Computed values

DFT (r2SCAN) gives the barium copper phosphide BaCu6P2 (P4/mmm) a compression modulus of 83 GPa. DFT (r2SCAN) predicts that Sn3Te2Se (P-3m1) has a compression modulus of 47 GPa.